Calculated properties

Calculations on the ordered Mg0.5Zn0.5O (11-20) surface [R3m] (8.2 Å thick film) with GGA-PBE yield an electron affinity (EA) of 3.73 eV.
With GGA-PBE, we obtain for the ordered Ga0.6Al0.4P0.6As0.4 (11-20) surface [R3m] (5.8 Å thick film) an ionization potential of 5.43 eV.
Calculations on MoSi [P213] with SevenNet-0 (machine-learned potential) yield a mean atomic volume of 14.6 Å3/atom.
With GGA-PBE, we obtain for a neutral O interstitial in Zn11Cd [Pmm2] (24-atom supercell, Zn-rich conditions) a formation enthalpy of -1.86 eV.
Calculations on the Al5Ni (100) surface [C2/m] (6.7 Å thick film) with GGA-PBEsol yield a surface formation energy of 0.98 J m-2.
Calculations on the Mo2WNb2 (0001) surface [R-3m] (13.8 Å thick film) with GGA-PBEsol yield a surface formation energy of 3.53 J m-2.
With PET-OMat-S (machine-learned potential), we obtain for In2SbAs [P-4m2] an elastic Debye temperature θD of 205.6 K.
Calculations on a sheet of In6TeS2Se3 with GGA-PBE (remark: doubtful: the cell and its end members may not have kept one structure) yield a mixing energy relative to isostructural In2TeSe and In2SSe sheets of -6.832 meV per atom.
Calculations on a (110) film of lithium zinc nitride (approximately 10 Å thick, with Cu on the outermost Li sites) with GGA-PBEsol yield a DOS within ~0.2 eV of EF of 0.048 states/eV per atom.
Calculations on a Te dopant on a Sb site in SnNaSb [P63mc] (substitution level 1/8) with r²SCAN (remark: doubtful) yield a substitutional energy of -0.05 eV.
With PET-OMat-S+D3(BJ) (machine-learned potential), we obtain for ZrHf2S3Se3 [P3m1] an E_form of -1.52 eV atom⁻¹.
Calculations on ordered Ga0.5Al0.5N [R-3m] with GGA-PBEsol yield a mean atomic volume of 8.8 Å3/atom.
Measurements on SnO2 (P42/mnm) find an electron affinity of 5 eV. Calculations on the (001) surface of α-PbO2-type SnO2 [Pbcn] (10.5 Å film) with LDA yield an electron affinity (EA) of 7.04 eV.
Calculations on Sn2Ti3Sb2 [C2/m] with SevenNet-l3i5 (machine-learned potential) yield a mean atomic volume of 22.5 Å3/atom.
Calculations on ordered Mg0.625Zn0.375O [I4/mmm] with PET-MAD-S 1.6 (machine-learned potential) yield a mean atomic volume of 9.5 Å3/atom.
Calculations on the AlCoAg (100) surface [I4mm] (5.8 Å thick film) with GGA-PBEsol yield a mean nearest-neighbour distance of 2.433 Å, an extent of the slab's atomic coordinates along the surface normal of 4.403 Å and a shortest interatomic contact of 2.291 Å.
Calculations on L12 AuPd3 with PET-OMAD-S (machine-learned potential) yield a mean atomic volume of 15.1 Å3/atom.
Calculations on TaWMo2P4 [Pmm2] with WC yield a DOS within ~0.4 eV of EF of 0.379 states/eV per atom.
With GGA-PBEsol, we obtain for ordered Hf0.25Zr0.25Ti0.5O2 [I-4] (remark: doubtful: the cell and its end members may not have kept one structure) an alloy formation enthalpy from the I-42m parent compounds HfZr3O8 and HfTi3O8 of -49.27 meV per atom.
Calculations on the Zn2CaSb2 (11-20) surface [P-3m1] (4.5 Å thick film) with MACE-MPA-0 (machine-learned potential) yield a surface formation energy of 0.43 J m-2.
Calculations on a sheet of ordered In0.5Ga0.5S [R3m] (3-layer slab) with rev-vdW-DF2 yield an electron effective mass of 0.21 m₀.
With LDA, we obtain for the (110) surface of AuSn3 [P4/mmm] (4.2 Å film) a calculated band gap Eg of 0.00 eV.
With r²SCAN, we obtain for a Ge dopant on a Ga site in gallium antimonide [P3m1] (substitution level 1/18) (remark: doubtful) a substitutional energy of 1.11 eV.
Calculations on ScInN2 [P3m1] with GGA-PBE yield an E_form of -0.79 eV atom⁻¹.
With GGA-PBEsol, we obtain for In3PAs2 [C2221] a compression modulus of 60 GPa.
Calculations on Ti2HfC3 [P-3m1] with MACE-MPA-0 (machine-learned potential) yield a compression modulus of 253 GPa.
Calculations on Mo2Ti2CN [I-4m2] with PET-OMAD-S (machine-learned potential) yield a G_Hill of 88.99 GPa, a Young's modulus (Voigt–Reuss–Hill average) of 230.2 GPa, a single-crystal elastic constant C11 of 417.9 GPa, a single-crystal elastic constant C12 of 130.0 GPa, a single-crystal elastic constant C13 of 136.4 GPa and a single-crystal elastic constant C33 of 179.4 GPa.
Calculations on Ta substituting for Nb in NbAs [P-6m2] (1 in 18) with GGA-PBE yield a substitutional energy of 0.30 eV.
With PBE+D3(BJ), we obtain for a sheet of InSbSe3 [C2/m] (2-layer slab) an E_vac − EF of 5.36 eV.
Calculations on the PtTiSi2 (100) surface [Pmn21] (4.0 Å thick film) with LDA yield an E_vac − EF of 4.90 eV.
Calculations on the (100) surface of AlGa2P3 [Cmc21] (5.8 Å film) with GGA-PBE yield a mean nearest-neighbour distance of 2.350 Å, an extent of the slab's atomic coordinates along the surface normal of 4.232 Å and a shortest interatomic contact of 2.321 Å.
Calculations on the ordered KCl0.5Br0.5 (10-10) surface [R-3m] (5.1 Å thick film) with LDA yield an ionization potential of 5.66 eV.